Simulation summary

interstitial Sc in amorphous BN with sp²-hybridized bonding, mean over cells' lowest sites; r2SCAN+rVV10 on r2SCAN geometries (remark: not checked against measurements; the glass is a bond-switching model; charge or spin leaves the guest in some cells; the guest binds to a flaw of the glass in some cells; inside a band); (+3/+2) charge transition level above the VBM -0.63 eV
alpha-Al<sub>2</sub>O<sub>3</sub> (R-3c, No. 167), C substitutional on O, net spin 1 μB at charge -1 and 0 μB at charge -2, in a metastable form at charge -2; HISS (remark: this method missed its lab check); (-1/-2) charge transition level above the VBM 6.35 eV; (-1/-2) charge transition level below the CBM 3.10 eV
4H-SiC (P63mc), Cl on C's site next to P on C's site, in its lowest form at each charge; DFT-r2SCAN (remark: the pair may not be bound; its two charges lie on unlike sites or axes; not checked against measurements); (+1/0) charge transition level above the VBM 2.04 eV; pressure coefficient of ε(+1/0) − E<sub>V</sub> 5 meV/GPa; ∂(E<sub>CBM</sub> − ε(+1/0))/∂P -3 meV/GPa
Al<sub>7</sub>BN<sub>8</sub> (Cm, No. 8), Au substitutional on B, an ordered alloy; G₀W₀@r2SCAN + r2SCAN relaxation energies (remark: spin-orbit coupling matters here, and is left out; less sure for a partly filled d or f shell; a lower state may be missing; the host's gap may be too narrow; not converged with the cell's size; not checked against measurements); (0/-1) charge transition level above the VBM 1.81 eV
antiferrodistortive TiSrO<sub>3</sub>, Co substitutional on Ti, net spin 1 μB at charge 0 and 2 μB at charge -1, in a metastable form at charge -1; DD-r2SCAN (remark: the spin is unsure; a lower electronic state was found; depends on the cell's size; may include a distortion of the host itself); (0/-1) charge transition level above the VBM 1.33 eV; (0/-1) charge transition level below the CBM 2.42 eV
Si<sub>2</sub>CN<sub>4</sub> (Aea2, No. 41), Ru substitutional on Si; r2SCAN with HSE06 band edges (remark: less sure for a partly filled d or f shell; a charge may not be stable; the carriers may be the host's own; the host's gap may be too narrow); (+2/+1) charge transition level above the VBM 0.18 eV; (+2/+1) charge transition level below the CBM 5.59 eV
zinc-blende AlP (F-43m), Ag on Al's site; r2SCAN with HSE06 band edges (remark: less sure for a partly filled d or f shell; may be too deep); (+1/0) charge transition level above the VBM 0.36 eV; (+1/0) charge transition level below the CBM 1.92 eV
bixbyite In<sub>2</sub>O<sub>3</sub>, Pd substitutional on In, on the In site with 6 O neighbours at a mean 2.18 Å, net spin 0 μB at charge +1 and 1 μB at charge 0; DD-r2SCAN; (+1/0) charge transition level above the VBM 2.57 eV; (+1/0) charge transition level below the CBM 0.95 eV
orthorhombic YF<sub>3</sub> (Pnma, No. 62), Ca substitutional on Y; DFT-HSE06 (remark: a lower state may be missing; the host's gap may be too narrow; not checked against measurements); (+1/0) charge transition level above the VBM 0.36 eV; (+1/0) charge transition level below the CBM 9.87 eV; (0/-1) charge transition level above the VBM 1.04 eV; (0/-1) charge transition level below the CBM 9.18 eV
Al<sub>2</sub>SbAs (P-4m2, No. 115), H in an interstitial position, an ordered alloy; r2SCAN+rVV10 with HSE06 band edges (remark: a lower state may be missing; spin-orbit coupling matters here, and is left out); (+1/-1) charge transition level above the VBM 0.59 eV; (+1/-1) charge transition level below the CBM 0.74 eV
ferroelectric LiTaO3 (R3c), Sr on Ta's site; DFT-HSE06 (remark: the host's gap is unsure); (+3/+1) charge transition level above the VBM 1.33 eV; (+3/+1) charge transition level below the CBM 4.10 eV; (+1/-3) charge transition level above the VBM 1.77 eV; (+1/-3) charge transition level below the CBM 3.65 eV
ZrHfO<sub>4</sub> (Pc, No. 7), H in an interstitial position next to a W substitutional on Hf, net spin 2 μB at charge +1 and 1 μB at charge 0, in a metastable form at charge +1; DFT-HSE06; (+1/0) charge transition level above the VBM 3.69 eV; (+1/0) charge transition level below the CBM 1.93 eV
AlGa<sub>7</sub>As<sub>8</sub> (F-43m, No. 216), K substitutional on Al, an ordered alloy; DD-RSH-CAM (remark: spin-orbit coupling matters here, and is left out; may be too deep; a charge may not be stable); (-1/-2) charge transition level above the VBM 0.88 eV; (-1/-2) charge transition level below the CBM 0.83 eV
ZnMgSe<sub>2</sub> (P-4m2, No. 115), P substitutional on Mg, an ordered alloy; G₀W₀@r2SCAN + r2SCAN+rVV10 relaxation energies (remark: an unsure finite-size correction; a charge may not be stable; the host's gap may be too narrow; not converged with the cell's size; not checked against measurements); (+3/+2) charge transition level above the VBM 0.82 eV
monoclinic HfO2 (P21/c), Sn on Hf's site next to Ta on Hf's site, net spin 1 μB at charge -2 and 2 μB at charge -3; HISS (remark: the pair isn't bound at some charges; this method missed its lab check); (-2/-3) charge transition level above the VBM 6.25 eV; (-2/-3) charge transition level below the CBM 0.33 eV
tetragonal TiBaO<sub>3</sub>, K in an interstitial position; DD-RSH-CAM (remark: the perfect host is probably unstable at 0 K; a lower state may be missing; this method missed its lab check); (+1/0) charge transition level above the VBM 3.69 eV; (+1/0) charge transition level below the CBM 0.63 eV